Computed values

Formula; Symmetry; System; Functional; Remark; Result
monoclinic Ba₂CaSnSe₄; P2/m, No. 10; -; DFT-PBEsol; -; ε(0) 23
rhombohedral HgZnSSe; R3m, No. 160; -; PET-OMAD-S (machine-learned potential); -; "elastic modulus C44 18.34 GPa; polycrystalline Poisson's ratio ν (Hill average) 0.348; longitudinal wave velocity of the polycrystalline aggregate 3.608 km/s; aggregate shear-wave velocity VS 1.744 km/s; elastic Debye temperature θD 203.0 K"
Rh2ZnAl; Fm-3m; -1% uniaxial strain along [001]; DFT (LDA); without LO-TO splitting; ω_max(Γ) 326 cm^-1
orthorhombic Ba₂NiCu; Amm2, No. 38; -; DFT-HSE06; doubtful: it includes the strain energy of another functional's geometry; formation energy 0.1 eV per atom